First-principles data

Within r2SCAN+D3(BJ)-ATM, trigonal NbWMo [P3m1] is found to have a near-Fermi-level density of states (DOS, window half-width ≈ 0.4 eV) of 0.467 states/eV per atom.
tetragonal TlGaSe<sub>2</sub> (1 0 0) [I4/mcm] (11.7 Å slab) was studied in HSE06@PBE, where its IP equals 5.85 eV.